## In at the Σ13 symmetric tilt grain boundary of fcc Cu with boundary plane (320) and tilt axis [001], areal solute density 1/0.69 nm⁻²
DFT-PBEsol results
remark: the same calculation in r2SCAN missed its lab check
min E_seg vs. substitutional solute in bulk Cu (E_seg < 0: segregation favored): -0.96 eV

## amorphous Si3N4 surface with 4.3 NH2 and 4.3 NH groups per nm², Cl atom (bonded to Si; accepting an H bond from N; Cl-Si 2.08 Å; one of 2 alike) of intact adsorbed SiHCl3, at a coverage of 0.86/nm²
r2SCAN ΔSCF on r2SCAN+rVV10 geometries results
remark: not checked against measurements; one small patch, and a learned potential made the glass; the surface is metastable, as it has a lower form
Cl 2p3/2 CLS vs. Si-bonded Cl in gas-phase SiHCl3: -2.64 eV
initial-state contribution to the Cl 2p3/2 core-level shift relative to Cl bonded to Si in gas-phase SiHCl3: -1.42 eV
final-state contribution to the Cl 2p3/2 core-level shift relative to Cl bonded to Si in gas-phase SiHCl3: -1.22 eV

## perovskite-type SrHfO3, (110) thin film at a biaxial misfit strain of +2%, Pnma symmetry, a ≤ b in pseudocubic notation
DFT-PBEsol results
remark: the same calculation in PBEsol on the r2SCAN+rVV10 structure missed its lab check
electronic dielectric constant along a: 4.44
clamped-ion permittivity along the b axis: 4.44
high-frequency relative permittivity parallel to the c axis: 4.43

## amorphous SiO2 with a methylated surface, used as a model of SiOCH, having 2.8 Si-CH3 and 1.4 OH per square nanometer, reaction benzaldehyde → C7H6O(CH3)* (in which the surface's Si-C bond parts, with what it took from the surface in brackets), supercell area 1.45 nm², p_gas = 10 Pa
transition-state theory on rev-vdW-DF2//r2SCAN+rVV10 results
remark: this method missed its lab check on sticking probabilities; a lower, reacted state exists; one patch of a glass that a learned potential made; the slab may have a lower form; with estimated vibrations
log10 of the site-normalized net reaction rate in s⁻¹ at 150 °C, with competing channels neglected: -26.9
log10 of the site-normalized net reaction rate in s⁻¹ at 250 °C, with competing channels neglected: -22.0
log10 of the site-normalized net reaction rate in s⁻¹ at 350 °C, with competing channels neglected: -18.7
log10 of the site-normalized net reaction rate in s⁻¹ at 450 °C, with competing channels neglected: -16.3

## a free-standing (001) film of 8 cation layers cut from polar orthorhombic (Pca21) Hf0.5Zr0.5O2, polar axis c, Hf and Zr in alternate planes, in-plane lattice relaxed, with areas as cut, bare, faces named by its polarization as cut
r2SCAN+rVV10 results
remark: not checked against measurements
energy of the parent bulk crystal relative to the bulk monoclinic (P21/c) phase: 39.3 meV per cation

## low-density non-crystalline InGaZnO4 (mass density 5.24 g/cm³), O atom (bonded to 3 In and 1 Ga; to 3 In without the defect; 3.94 Å from the defect) at interstitial H (charge -1; as a hydroxyl; nearest metals Zn at 2.5 Å, In at 2.7 Å, In at 2.9 Å, Zn at 3.0 Å and In at 3.4 Å)
DFT (r2SCAN) results
remark: such values missed their lab check; a learned potential made the glass; the structure isn't a minimum in HSE06; it may ionize in a larger cell; metals trap two of the electrons, and in HSE06 such forms are almost never as stable as charge +1
¹⁷O C_Q: 1.93 MHz
η_Q: 0.63

## oxygen-vacancy–nitrogen complex near the interface of an amorphous Al2O3 film on amorphous InGaZnO4, 1.2 Å into the a-Al2O3 from interface 1
TASK results
remark: one site in one model; the same calculation in HSE06 missed its lab check
0/-1 CTL referenced to the VBM of amorphous InGaZnO4: 1.30 eV

## N_Se in free-standing monolayer 2H-WSe2 under 2% biaxial tensile strain
hybrid DFT (HSE06) results
remark: such sites, shapes and spins missed their lab check
net spin polarization N_↑ − N_↓ in the +1 charge state: 0.0 μB
d_NN(N–W), q = +1: 1.98 Å
Bader charge on N (q = +1): -1.29 e
net spin polarization N_↑ − N_↓ in the 0 charge state: 1 μB
d_NN(N–W), q = 0: 2.00 Å
Bader charge on N (q = 0): -1.29 e

## amorphous hydrogenated silicon carbonitride (a-SiCN:H) containing 39 at.% hydrogen (Si36N22C28H54 model), reaction Si-N + NH3 → Si-NH2 + H-N of one molecule with one Si-N bond, one 1.77 Å Si–N linkage selected for low TS energy, attack at the Si center bearing 2 N and 2 C, leaving N carrying 1 H and 2 Si at 116° and 118° to the linkage
r2SCAN on r2SCAN+rVV10 geometries results
remark: not checked against measurements; the glass is a bond-switching model
pre-reaction complex (PRC) formation energy from the free gas molecule and the empty glass host: -0.26 eV

## reaction Ta(CH3O)5(g) + 2 SiH2I2(g) → TaSi2(s) + 5 CO(g) + 15/2 H2(g) + 4 HI(g)
r2SCAN+rVV10//rev-vdW-DF2 results
remark: this method missed its lab check, putting depositions too far uphill
reaction energy without zero-point or thermal corrections: 13.94 eV
reaction Gibbs energy at 200 °C with all gaseous species at partial pressures of 1 bar: 3.71 eV
reaction Gibbs energy at 300 °C with all gaseous species at partial pressures of 1 bar: 2.00 eV
reaction Gibbs energy at 400 °C with all gaseous species at partial pressures of 1 bar: 0.28 eV

## gas-phase dissociative electron attachment e⁻ + NbMe5 → NbMe4 + CH3⁻
r2SCAN-D4//ωB97X-D3(BJ) results
remark: not checked against measurements
thermodynamic energy threshold E_thr at 0 K: 1.97 eV

## PH3 on fluorinated monoclinic HfO2(-111) with 18.3 F/nm², associative (non-dissociative) adsorption at 0.76 nm⁻²
RPA@PBEsol//r2SCAN+rVV10 results
remark: not checked against measurements; the surface is metastable, as it has a lower form; a bond of the surface opens
adsorption energy, negative when adsorption is favourable: -0.62 eV